Simulation summary

formula & theory & result \\
\hline
CH2C(CH)CH2 adsorbed on Al/Cu-terminated η2-CuAl(001) (axes b < c < a) & rev-vdW-DF2 & shortest interfacial C–Al bond, adsorbate C to surface Al 1.96 angstrom; shortest interfacial C–Cu bond, adsorbate C to surface Cu 2.18 angstrom; C–H bond length in the adsorbate 1.10 angstrom; longest C-C bond length in the adsorbate 1.45 angstrom \\
C2 on the mixed aluminum/ruthenium-terminated RuAl (110) surface & rev-vdW-DF2 & shortest interfacial C–Al bond, adsorbate C to surface Al 1.97 angstrom; shortest interfacial C–Ru bond, adsorbate C to surface Ru 2.11 angstrom; length of the C–C bond in the adsorbed state 1.34 angstrom \\